First-principles data

* monoclinic Zr₃TiSi₄ (Pm): MACE-MPA-0 (machine-learned potential) (remark: without LO-TO splitting) highest Γ-point phonon frequency 363 1/cm
* chalcopyrite AgTlSe₂, -2.25% isotropic strain within the (100) plane: BEEF-vdW (remark: without LO-TO splitting) highest Γ-point phonon frequency 160 1/cm
* Hg5S4Te (P3m1): DFT (r2SCAN) (remark: without LO-TO splitting) highest Γ-point phonon frequency 277 1/cm
* trigonal Ga₃Al₃P₂Sb₄ (P3m1), with the lattice vectors of Ga₃Al₃As₂Sb₄: DFT (r2SCAN) (remark: without LO-TO splitting) highest Γ-point phonon frequency 405 1/cm
* GeS2 (I-42d): HISS (remark: without LO-TO splitting) highest Γ-point phonon frequency 430 1/cm
* rhombohedral Zn₂TiSnO₆ (R3): DFT (r2SCAN) (remark: without LO-TO splitting) highest Γ-point phonon frequency 672 1/cm
* monoclinic SrTiF₅ (C2/c), under an applied pressure of 1.5 GPa: PET-OMat-S (machine-learned potential) (remark: without LO-TO splitting) highest Γ-point phonon frequency 573 1/cm
* Ga4NP2Sb (P3m1), +1% uniaxial strain along [1-100]: MACE-MPA-0 (machine-learned potential) (remark: without LO-TO splitting) highest Γ-point phonon frequency 485 1/cm
* Mn2PtGe (P4/mmm): HSE12 (remark: without LO-TO splitting) highest Γ-point phonon frequency 238 1/cm
* hexagonal AlLuO₃ (P6̄m2): DFT (r2SCAN) (remark: without LO-TO splitting) highest Γ-point phonon frequency 773 1/cm
* tetragonal Si₅C₃Ge₂ (I4̄m2), +1.6% isotropic strain within the (001) plane: PET-OMAD-S (machine-learned potential) (remark: without LO-TO splitting) highest Γ-point phonon frequency 704 1/cm
* PtIr2CuAl4 (P4mm): PET-OMat-S (machine-learned potential) (remark: without LO-TO splitting) highest Γ-point phonon frequency 388 1/cm